Simulation summary

Task: estimate the HISS + one-dimensional multiphonon theory with HSE06 coupling result for F in an interstitial position neighboring a Fe-on-Ga substitution in wurtzite gallium nitride in #186 (net spin 3 μB at charge +1 and 4 μB at charge 0, in a metastable form at charge 0) (remark: the same atoms are lower as another defect; may be a broken-symmetry spin state; the pair isn't bound at some charges; such values missed their lab check badly, and real capture can be far faster).
Answer: σp(T = 300 K) for direct multiphonon capture of a hole at a defect of charge 0 4.6e-15 cm²

Q: What does r2SCAN + one-dimensional multiphonon theory with HSE06 coupling give for Fe in an interstitial position in monoclinic hafnium oxide in #14 (net spin 3 μB at charge +1 and 2 μB at charge 0) (remark: the carrier changes its orbital on the way; one vibration describes it poorly; from an extrapolated curve; near or past the s-wave limit, so it only shows fast capture; such values missed their lab check badly, and real capture can be far faster)?
A: The electron-capture cross section of the +1 charge state at 300 K, direct multiphonon process is 8.1e-14 cm².